According to DFT-r2SCAN, a magnesium-on-silicon substitution (MgSi) in 4H-SiC (P6_3mc) (4H polytype, charge -1, nearly C3v symmetry, atom: the defect's Mg, with 4 C as neighbours) has a single-atom (Einstein) wavenumber (stiffest axis, with all other atoms held) of 395 cm-1, a single-atom (Einstein) wavenumber (middle axis, with all other atoms held) of 380 cm-1 and a single-atom (Einstein) wavenumber (softest axis, with all other atoms held) of 330 cm-1.